Within r2SCAN+rVV10, Pnma lead bromide (100) deposited on Fd-3m silicon(111), lattice match 2 is found to have a shortest distance across the interface of 2.28 angstrom. Within r2SCAN+rVV10, P-6c2 BaTiSi3O9(0001) deposited on Fm-3m potassium oxide (111) is found to have a work of separation (WoS) of 0.857 J/m², a shortest distance across the interface of 1.59 angstrom and a dipole potential step across the interface of 2.18 eV.